{"compound": "OH-terminated amorphous SiO2 (4.1 OH nm⁻²)", "system": "band of the O-H stretch of hydrogen-bonded OH bonded to Si (one mode per cell) at the reacting site before the step O-H* + Si(nPr)(OMe)3 → O-Si(nPr)(OMe)2* + MeOH, 1.5 nm² surface cell", "method": "rev-vdW-DF2", "remark": "such values missed their lab check in r2SCAN+rVV10; one small patch, and a learned potential made the glass", "harmonic vibrational frequency [1/cm]": 3441}
{"compound": "diamond cubic Si", "space_group": "Fd-3m", "system": "N on Si's site next to S on Si's site, charge +1, C3v symmetry, local vibrational mode: the only one, 2-fold degenerate", "method": "PBEsol at r2SCAN's lattice", "harmonic vibrational frequency (64-site supercell, single k-point) [1/cm]": 684}
{"compound": "corundum (Al2O3)", "system": "La_Al-H_i pair, charge +1, C1 symmetry, local vibrational mode: the highest of 2, mainly a stretch of O-H", "method": "PBEsol at r2SCAN's lattice", "remark": "rough, as the stretch pulls hard on its neighbours", "harmonic frequency [1/cm]": 3061}
{"compound": "pristine β-Si3N4(0001)", "system": "band of the N-C stretch of CH2 bonded to C and N (mixed with the rock of CH3 bonded to C; the 3rd highest in wavenumber of 3 such; one mode per cell) at the reacting site after the step Hf(NEtMe)4 → Hf(NEtMe)3* + NEtMe*, 1.5 nm² surface cell", "method": "r2SCAN+rVV10", "remark": "such values missed their lab check in r2SCAN+rVV10; the product may have lower forms", "harmonic vibrational frequency [1/cm]": 825, "vibrational wavenumber in the harmonic approximation with hydrogen exchanged for deuterium [1/cm]": 700}
{"compound": "baddeleyite-type HfO2", "system": "C_O-Sr_Hf pair, charge +2, at a 3-fold site of O, C1 symmetry, local vibrational mode: the 3rd highest of 3, mostly of atoms other than the defect's C", "method": "HSE06 at r2SCAN's lattice", "remark": "its lab check passed, but had no case like this; may lie within the host's longitudinal optical band", "harmonic frequency [1/cm]": 869}